First-principles data

With r2SCAN+rVV10, we obtain for C2N2Si3Zn [P-4m2] an E_f of -0.6 eV per atom.
Calculations on BaCl6Hf [P6_3/m] with r2SCAN+rVV10 yield a density ρ of 3.68 g/cm3, an energy relative to competing phases of 53 meV per atom and a cohesive energy (E_coh) of 4.56 eV per atom.
With r2SCAN+U+rVV10, we obtain for Cl6CrNaRb2 [Fm-3m] a density ρ of 3.00 g/cm3 and an energy relative to competing phases of -9 meV per atom.
With r2SCAN+rVV10, we obtain for Ba2Cl6Ra [Immm] a density ρ of 3.97 g/cm3, an energy relative to competing phases of 17 meV per atom and a cohesive energy (E_coh) of 4.55 eV per atom.